Simulation summary

[r²SCAN] Co₂Hf₃Si₄(110) surface [No. 12], 7.1 Å thick layer: work function Φ = 3.78 eV
[r²SCAN] Sc₂V₃O₈ [No. 12]: formation energy from the elements = -3.15 eV per atom
[BEEF-vdW] ordered In₀.₅Ga₀.₅BAs₂(010) surface [No. 1], 9.2 Å thick layer (remark: doubtful: it includes the strain energy of another functional's geometry): surface energy γ = 0.45 J m-2
[r2SCAN+rVV10+SOC] Ni₈In₂P [No. 123], sulfur substituting for phosphorus (SP), on 1 of 4 sublattice sites: D(E) averaged from about 0.4 eV below to about 0.4 eV above E_F = 0.740 states/eV per atom
[HSE06] ordered Mg₀.₄Cd₀.₂Zn₀.₄Te [No. 119]: a = 4.486 Å, c-axis length = 31.93 Å, crystal density = 4.806 g/cm³, mean nearest-neighbour distance = 2.730 Å, shortest nearest-neighbor distance = 2.684 Å
[r²SCAN] Y₃Ni₂Si₂ [No. 71]: formation energy from the elements = -0.74 eV per atom
[HSE06] Nb₈Ru(101) surface [No. 139], 12.3 Å thick layer: work function Φ = 3.61 eV
[PBEsol] Hf₂Bi₃Sb₃ [No. 8]: longitudinal sound speed in the polycrystalline material = 3.413 km s⁻¹, polycrystalline transverse sound velocity = 1.895 km s⁻¹, Debye temperature (elastic) = 213.4 K